Calculations on the reaction SiH2Br2(g) → SiH2Br* + Br* (dissociative adsorption) at the two atoms of one dimer (bare Si and bare Si) on otherwise Cl-covered Si(001)-2×1 (2.36 nm² cell) with HSE06-D3(BJ)//r²SCAN+rVV10 (remark: not checked against measurements) yield an adsorption energy before reaction (negative if bound) of -1.00 eV and a reaction energy (from the separated reactants to the product) of -2.63 eV.